Within HSE06 on r²SCAN+rVV10 geometries, a Pca2_1 ZrO₂ (001) slab in vacuum (6 cation layers) (P ∥ c, NH₂⁻(ads) on the P+ face and H⁺(ads) on the P− face, 1 of each per 27 Å² cell) (remark: not checked against measurements; sensitive to the arrangement of H) is found to have an E_vac at the face with positive polarisation charge referenced to E_vac at the face with negative polarisation charge of -1.34 eV.
Within HSE06 on r²SCAN geometries, an Li atom inserted into amorphous AlN (E_F = E_CBM − E_g/2) (remark: not checked against measurements; a learned potential made the glass) is found to have an equilibrium charge state of 1 e.
Within HSE06 hybrid DFT, O on N's site in a stack of amorphous Ta₂O₅ between TiN(001) electrodes (in the interfacial atomic layer of the electrode at interface 1, 1 Ta and 5 Ti nearest neighbours, areal density 8.6×10¹³ cm⁻²) (remark: one site in one model) is found to have a net Bader charge of the O atom of -1.47 e.
Trimethylgallium adsorbed on a full inhibitor layer of (dimethylamino)trimethylsilane (bound by SiMe3(NMe2) + H* → SiC3H9* + C2H7N; 2.7 per nm²) on a-Al₂O₃ (7.2 OH/nm²) (slab cell with a surface area of 1.11 nm²) was studied in transition-state theory on rev-vdW-DF2//r²SCAN+rVV10 (remark: not checked against measurements; one patch of a glass that a learned potential made; the slab has a lower form; with estimated vibrations), where its E_a(molecular desorption, 250 °C) in the Arrhenius rate law equals 0.43 eV, its log10 of the rate constant for non-dissociative desorption in s⁻¹ at 150 °C equals 11.0, its log10 of the rate constant for non-dissociative desorption in s⁻¹ at 250 °C equals 12.0 and its log10 of the rate constant for non-dissociative desorption in s⁻¹ at 350 °C equals 12.6.